First-principles data

Compound, Symmetry, System, Functional, Result
c-indium(III) oxide, -, "Zr_{In} defect, charge +1, on the In site with 6 O at 2.13 to 2.23 Å, atom: In with 6 O at 2.16 to 2.24 Å, 3.4 Å from the defect", r2SCAN, Bader charge of In (ground state) 1.94 e; change in the Bader charge of In (from the perfect crystal) 0.00 e
InGaZnO4, P2/m, "N on O's site next to Si on Ga's site, Ga and Zn ordered in rows, charge +2, on the O site with 2 Ga at 1.90 Å and 2 Zn at 1.99 to 2.34 Å", r2SCAN, Bader charge of In (one atom 4.1 Å from the defect's centre) 1.90 e; Bader charge of O (one atom 4.8 Å from the defect's centre) -1.26 e
cubic indium phosphide, F-43m, "P_{In} defect, charge +2, atom: In with 4 P at 2.54 to 2.68 Å, 4.1 Å from the defect", r2SCAN, Bader charge of In (ground state) 0.82 e; change in the Bader charge of In (from the perfect crystal) 0.00 e
CuAu-I ordered InGaAs2, P-4m2, "vacancy of As next to a vacancy of In, In and Ga in alternate (001) planes (the real alloy is mostly random), charge 0", r2SCAN, Bader charge of In (mean over 2 atoms 4.2 Å from the defect's centre) 0.68 e; Bader charge of In (one atom 5.0 Å from the defect's centre) 0.69 e; Bader charge of As (mean over 2 atoms 5.1 Å from the defect's centre) -0.70 e; Bader charge of Ga (mean over 2 atoms 5.2 Å from the defect's centre) 0.65 e; Bader charge of As (one atom 5.2 Å from the defect's centre) -0.69 e